Simulation summary

ScPdIn2 (110) (space group #12) (t_film = 11.2 Å) was studied in GGA-PBEsol, where its surface energy equals 1.15 J/m².
Within r2SCAN+rVV10, MgMnBi2S4Cl2 (010) (space group #12) (t_film = 3.8 Å) (remark: not the ground state; doubtful: it includes the strain energy of another functional's geometry) is found to have a surface energy of 0.41 J/m².
Within MACE-MPA-0 (machine-learned potential), CaAu2AgAl2 (11-20) (space group #164) (t_film = 6.6 Å) is found to have a surface energy of 0.89 J/m².
MgIrRhAl (110) (space group #216) (t_film = 8.5 Å) was studied in LDA (remark: doubtful: it includes the strain energy of another functional's geometry), where its surface energy equals 2.33 J/m².
Ga5P2As2Sb (100) (space group #5) (t_film = 17.9 Å) was studied in PBEsol+D3(BJ) (remark: doubtful: it includes the strain energy of another functional's geometry), where its surface energy equals 1.28 J/m².
Within SevenNet-l3i5 (machine-learned potential), the (100) surface of Rb2KTcO4 (space group I-4) (12.7 Å film) is found to have a surface energy of 0.11 J/m².
Within LDA, ordered CdSe0.5Te0.5 (100) (space group #31) (t_film = 4.5 Å) is found to have a surface energy of 0.37 J/m².
RbCrSe2 (11-20) (space group #166) (t_film = 7.6 Å) was studied in r²SCAN, where its surface energy equals 0.47 J/m².
CrMnIrSi (110) (space group #216) (t_film = 4.1 Å) was studied in SevenNet-0 (machine-learned potential), where its surface energy equals 1.51 J/m².
Within HSE, HfCo2Al5 (100) (space group #139) (t_film = 5.9 Å) (remark: doubtful: it includes the strain energy of another functional's geometry) is found to have a surface energy of 2.31 J/m².
Cs4HgP2 (11-20) (space group #166) (t_film = 15.3 Å) was studied in HSE, where its surface energy equals 0.21 J/m².
Within HSE, the (100) surface of FePtNi2 (space group I4/mmm) (5.5 Å film) (remark: doubtful: it includes the strain energy of another functional's geometry) is found to have a surface energy of 1.96 J/m².
Ca3Pd (010) (space group #62) (t_film = 9.6 Å) was studied in HSE (remark: doubtful: it includes the strain energy of another functional's geometry), where its surface energy equals 0.51 J/m².
Within MACE-MPA-0 (machine-learned potential), Au3Cu2In (010) (space group #65) (t_film = 19.4 Å) is found to have a surface energy of 0.66 J/m².
The (010) surface of Sb2Se3 (space group P21/m) (8.0 Å film) was studied in HISS (remark: doubtful: it includes the strain energy of another functional's geometry), where its surface energy equals 0.02 J/m².
Within GGA-PBEsol, the (110) surface of LiAlTe2 (space group I-42d) (11.2 Å film) is found to have a surface energy of 0.40 J/m².
Within r²SCAN, ordered Hf0.5Ti0.5N (001) (space group #141) (t_film = 4.4 Å) is found to have a surface energy of 1.60 J/m².
Within GGA-PBEsol, the (010) surface of Cs2PdTe2 (space group Immm) (8.2 Å film) is found to have a surface energy of 0.30 J/m².
Within HSE, the (10-10) surface of YCuZn (space group P-62m) (6.1 Å film) (remark: doubtful: it includes the strain energy of another functional's geometry) is found to have a surface energy of 1.44 J/m².
Within MACE-MPA-0 (machine-learned potential), Ce2Fe2O3S2 (100) (space group #139) (t_film = 5.8 Å) is found to have a surface energy of 0.62 J/m².
Within r2SCAN+SOC, filled β-Mn-type Mo3Pt2N (001) (t_film = 6.8 Å) (remark: doubtful: it includes the strain energy of another functional's geometry) is found to have a surface energy of 2.83 J/m².
ordered BaSe0.5Te0.5 (11-20) (space group #166) (t_film = 19.0 Å) was studied in r²SCAN, where its surface energy equals 0.60 J/m².
Within HSE, the (110) surface of Ti5MoZn4 (space group P4/mmm) (4.5 Å film) (remark: doubtful: it includes the strain energy of another functional's geometry) is found to have a surface energy of 1.95 J/m².
Within r²SCAN, Cd2CuP2O8 (001) (space group #2) (t_film = 13.0 Å) is found to have a surface energy of 0.45 J/m².
RbLiPdF6 (11-20) (space group #149) (t_film = 5.2 Å) was studied in GGA-PBEsol, where its surface energy equals 0.74 J/m².
Within LDA, Ni2AuZn (100) (space group #59) (t_film = 8.5 Å) (remark: doubtful: it includes the strain energy of another functional's geometry) is found to have a surface energy of 2.16 J/m².
Within MACE-MPA-0 (machine-learned potential), the (10-10) surface of YScIr (space group P-62m) (6.1 Å film) is found to have a surface energy of 1.10 J/m².
Within r2SCAN+SOC, RuIr3 (110) (space group #123) (t_film = 5.7 Å) is found to have a surface energy of 3.21 J/m².
Within r²SCAN, HfNb2Mo8 (001) (space group #12) (t_film = 13.7 Å) is found to have a surface energy of 3.20 J/m².
The (110) surface of Pd2AgSb (space group Fm-3m) (6.8 Å film) was studied in PET-MAD-S 1.6 (machine-learned potential), where its surface energy equals 0.91 J/m².
Within GGA-PBEsol, AuGaS2 (010) (space group #9) (t_film = 4.2 Å) is found to have a surface energy of 0.01 J/m².
Within PET-OMat-S (machine-learned potential), Pt3Au2 (10-11) (space group #166) (t_film = 9.7 Å) is found to have a surface energy of 1.37 J/m².